Simulation summary

the aqueous cleavage of the Si-O bond of Si(CH3)2-O in the ring Si(CH3)2O(SiH2O)3 (a cluster model of a low-k organosilicate) by HF2⁻, 3 further explicit waters, etchant at 1 mol/L, associative path by ωB97M-V/SMD//B3LYP-D4 (remark: this method missed its lab check) => gas-phase electronic part of the Gibbs energy barrier at 25 °C -34.2 kJ/mol, continuum solvation part of the Gibbs energy barrier at 25 °C 38.4 kJ/mol, zero-point part of the Gibbs energy barrier at 25 °C 9.6 kJ/mol, thermal enthalpy part of the Gibbs energy barrier at 25 °C -0.8 kJ/mol, entropic (-TΔS) part of the Gibbs energy barrier at 25 °C 58.1 kJ/mol
neutral aqueous hydrolysis of Si(OH)3–Ge(SiH3)3 (a cluster mimicking SiGe) at the Si–Ge bond, model with 3 extra explicit waters, reacting associatively in pure water by ωB97M-V/SMD//B3LYP-D4 (remark: this method missed its lab check; ωB97M-V's barriers for Ge and SiGe are far above those from measured etch rates) => gas-phase electronic part of the Gibbs energy barrier at 25 °C -5.2 kJ/mol, continuum solvation part of the Gibbs energy barrier at 25 °C 12.1 kJ/mol, zero-point part of the Gibbs energy barrier at 25 °C 6.3 kJ/mol, thermal enthalpy part of the Gibbs energy barrier at 25 °C -5.3 kJ/mol, entropic (-TΔS) part of the Gibbs energy barrier at 25 °C 56.7 kJ/mol
aqueous-phase reaction in which H2SO5 oxidizes the Ge-H bond of a Ge(SiH3)3-H cluster used to model SiGe, 3 extra waters included explicitly, relative to the preassociated etchant at 1 M, single-step oxidation path by ωB97M-V/SMD//B3LYP-D4 (remark: this method missed its lab check; B3LYP-D4 and ωB97M-V disagree, so the saddle may be misplaced; probably too high, as this functional overestimates saddles with a long O-O bond; ωB97M-V's barriers for Ge and SiGe are far above those from measured etch rates) => gas-phase electronic part of the Gibbs energy barrier at 25 °C 86.8 kJ/mol, continuum solvation part of the Gibbs energy barrier at 25 °C -1.5 kJ/mol, zero-point part of the Gibbs energy barrier at 25 °C -8.8 kJ/mol, thermal enthalpy part of the Gibbs energy barrier at 25 °C 3.7 kJ/mol, entropic (-TΔS) part of the Gibbs energy barrier at 25 °C 45.4 kJ/mol
the aqueous cleavage of the Si-N bond of Si(NH2)3-NH2 (a cluster model of silicon nitride) by acid hydrolysis with H3O⁺, 2 further explicit waters, etchant at 1 mol/L, associative path by ωB97M-V/SMD//B3LYP-D4 (remark: this method missed its lab check; ωB97M-V's Si-N barriers are far below those from measured etch rates) => gas-phase electronic part of the Gibbs energy barrier at 25 °C 31.0 kJ/mol, continuum solvation part of the Gibbs energy barrier at 25 °C 19.7 kJ/mol, zero-point part of the Gibbs energy barrier at 25 °C -12.1 kJ/mol, thermal enthalpy part of the Gibbs energy barrier at 25 °C 2.8 kJ/mol, entropic (-TΔS) part of the Gibbs energy barrier at 25 °C -6.9 kJ/mol